{"formula": "H at an interstitial site in amorphous In-Al oxide (In:Al = 2:1 at. ratio)", "xc": "HSE06", "remark": "a learned potential made the glass; not checked against measurements; some of its traps are shallow in r2SCAN, and may ionise in a larger cell", "standard deviation among sites of the energy of the hydroxyl form with two neighbouring trapped electrons minus that of the hydride form in the -1 charge state [eV]": 0.45}
{"formula": "H at an interstitial site in amorphous In-Hf-Zn oxide (In:Hf:Zn = 3:1:2 at. ratio)", "xc": "HISS", "remark": "a learned potential made the glass; not checked against measurements; some of its traps are shallow in r2SCAN, and may ionise in a larger cell", "standard deviation among sites of the energy of the hydroxyl form with two neighbouring trapped electrons minus that of the hydride form in the -1 charge state [eV]": 0.43}